LAK on r2SCAN geometries run on InGaZnO4 in the amorphous state, O atom (bonded to 3 In; 3.61 Å from the defect) at an O vacancy (charge +2; the missing O was bonded to 2 In and 1 Ga; nearest metals Ga at 2.4 Å, In at 2.5 Å, In at 2.5 Å, Ga at 3.0 Å and Zn at 3.1 Å) (remark: such values missed their lab check; a learned potential made the glass) finished: C_Q(¹⁷O) = 4.79 MHz
ωB97M-V//ωB97X-D3(BJ) run on gas-phase dissociation GaMe(OSiH3)⁻ → Ga(OSiH3) + CH3⁻ (remark: not checked against measurements) finished: fragmentation energy at 0 K = 2.43 eV
ωB97X-D3(BJ) run on gas-phase reaction HfCpCl3 + SiH(OSiH3)3 → Hf(Si(OSiH3)3)Cl3 + CpH, second reactant: a molecular model of a hydride; surface modeled: silica (remark: the new group bends back onto the metal, which a surface may not allow) finished: length of the new hafnium–silicon bond in the first reaction product = 2.70 Å, Mayer bond index for the Hf-Si bond formed in the first product = 0.92, Hirshfeld partial charge on the Hf atom of the first product = 0.55 e
PBE0-D3(BJ)//ωB97X-D3(BJ) run on gaseous Rh(O)H⁻, doublet, anion of: hydridooxorhodium (remark: a ground state's spin is unsure) finished: electronic spin-state splitting E_quartet − E_doublet = 0.13 eV
PBEsol + Landauer transport run on S at the Σ5 (310)[001] symmetric tilt grain boundary in fcc Cu, substituting for Cu, 2.47 solute atoms per nm² (remark: the same calculation in r2SCAN missed its lab check on pure metals' clean boundaries) finished: excess specific resistance relative to the clean boundary = 0.279 fΩ m², RA product = 0.431 fΩ m², mean electron reflection probability = 33.1 %, Landauer conductance per unit cross-sectional area = 0.7672 ×10¹⁵ S/m²
PBEsol ΔSCF on r2SCAN geometries run on baddeleyite-type hafnium oxide, substitutional Se on the O site, charge +2, on the O site with 3 Hf at 2.04 to 2.14 Å, atom: O with 1 Se at 1.92 Å and 3 Hf at 2.13 to 2.25 Å, 1.9 Å from the defect (remark: such values missed their lab check) finished: O 1s binding energy shift with respect to the corresponding site in the pristine bulk = 1.51 eV, O 1s binding energy minus its site-averaged value in the defect-free lattice = 1.27 eV
r2SCAN+rVV10 run on wurtzite GaN doped with 16.7% La on the cation sites, Ga40La8N48 SQS (one configuration), (0001) film strained biaxially by -2%, homogeneous +P to -P or reverse switching through the layered hexagonal structure finished: volume per cation site (TS) = 26.97 Å3, transition-state c/a ratio = 1.820, computed band-gap energy (at the transition state) = 1.23 eV
B2GP-PLYP-D3(BJ)//ωB97X-D3(BJ) run on gaseous ZnEt2(PMe3), name: diethyl(trimethylphosphine)zinc (remark: not checked against measurements) finished: vertical ionization energy = 7.62 eV, adiabatic ionization energy (AIE) = 6.65 eV
optB88-vdW//r2SCAN+rVV10 run on amorphous Al2O3 with 7.2 OH per nm², SiH4 adsorbed, 1.11 nm² cell (remark: not checked against measurements; includes a surface proton's move; one patch of a glass that a learned potential made; the slab has a lower form) finished: ΔE_ads for the molecularly adsorbed state (negative = stable) = -0.48 eV
PBEsol on HSE06 geometries run on amorphous SiO2 on amorphous InGaZnO4, O vacancy with added 2 F (charge 0; 1.3 Å into the amorphous InGaZnO4 from the interface; nearest its centre are F at 1.1 Å, F at 1.3 Å and In at 2.3 Å) in a stack (remark: atoms' shifts narrowly missed their lab check; one small model of the interface) finished: change in In 3d binding energy on introducing the defect (initial-state model, single atom, lower in value of 2 kinds of site 2.3 Å from the defect centre) = 0.20 eV, initial-state In 3d core-level shift (CLS) in binding energy due to the defect for a single atom at 2.3 Å from its centre (higher in value of 2 inequivalent sites there) = 0.27 eV, defect-induced initial-state In 3d CLS of a single atom at 2.6 Å from the centre of the defect = 0.16 eV, defect-induced initial-state O 1s CLS of a single atom at 2.7 Å from the centre of the defect = 0.36 eV, change in O 1s binding energy on introducing the defect (initial-state model, single atom, lower in value of 2 kinds of site 2.9 Å from the defect centre) = 0.04 eV, initial-state O 1s core-level shift (CLS) in binding energy due to the defect for a single atom at 2.9 Å from its centre (higher in value of 2 inequivalent sites there) = 0.16 eV
LDA on r2SCAN+rVV10 geometries run on 180° domain wall on (100) in ferroelectric orthorhombic Pca2_1 Hf0.5Zr0.5O2 with Gd substituted for Hf at the wall, tetragonal pattern preserved, polar layers aligned, layered cation ordering alternating along c, charge state -1, defect at (0, 0, 0) in the nonpolar parent cell, one defect per 51 Å² of wall area, wall motion with O remaining inside its cation tetrahedron (remark: not checked against measurements; the fixed cell favours places midway through a step; depends on the cell's width; uncorrected for its images' field, which can attract the wall) finished: migration barrier for the domain-wall step through the defect, easier direction = 0.054 eV, migration barrier for the domain-wall step through the defect, harder direction = 0.054 eV, overall energy barrier for the domain wall to pass the defect, easier direction = 0.356 eV, overall energy barrier for the domain wall to pass the defect, harder direction = 0.374 eV
scalar-relativistic PBE0 run on pair of neutral Cl and Ir atoms in vacuum, lowest electronic state found, head-on collision, vs. center-of-mass energy (remark: not checked against measurements; lacks spin-orbit coupling, which matters here) finished: closest-approach distance at 1 eV = 1.668 Å, closest-approach distance at 3 eV = 1.608 Å, closest-approach distance at 10 eV = 1.475 Å, closest-approach distance at 30 eV = 1.293 Å, closest-approach distance at 100 eV = 1.054 Å
ωB97M-V without VV10//ωB97X-D3(BJ) run on gaseous FeBr(CO)4, name: bromotetracarbonyliron finished: molecular dipole moment = 3.37 D
ωB97M-V//ωB97X-D3(BJ) run on gas-phase dissociation NMe2Pr⁺ → CH2NMe2⁺ + C2H5, parent molecule: N,N-dimethylpropylamine (remark: not checked against measurements) finished: fragmentation energy at 0 K = 1.31 eV
r2SCAN+rVV10//rev-vdW-DF2 run on HCOO(ads) on Ru(0001) precovered with cyclopentadienyl (Cp) groups at 1.9 per nm², A = 1.59 nm² (remark: the same calculation in rev-vdW-DF2 missed its lab check on clean surfaces; the clean surface's cell may differ in width) finished: adsorption energy difference from the bare surface (positive if weaker) = -0.27 eV
r2SCAN+rVV10 run on nickel-doped tetragonal Hf0.5Zr0.5O2 (space group P42/nmc) with Ni on 6.25% of its cation sites and compensating vacancies on 3.12% of its O sites, fully relaxed, single Hf15Zr15Ni2O62 SQS finished: ECN of O = 3.4, average bond length l_av of O = 2.136 Å